At the DFT-r2SCAN level, YCu₈Ga₄ intermetallic (No. 139) shows an electron occupation of the 4d subshell per yttrium atom of 2.3, a barycentre of the filled part of the Y 4d band referenced to the Fermi energy of -2.56 eV, an electron occupation of the 3d subshell per copper atom of 9.7, a barycentre of the filled part of the Cu 3d band referenced to the Fermi energy of -3.30 eV, an electron occupation of the 4s subshell per gallium atom of 1.1 and a barycentre of the filled part of the Ga 4s band referenced to the Fermi energy of -7.63 eV.

According to DFT-r2SCAN, Mg₂Pt intermetallic (No. 62) has an electron occupation of the 5d subshell per platinum atom of 9.6 and a barycentre of the filled part of the Pt 5d band referenced to the Fermi energy of -3.28 eV.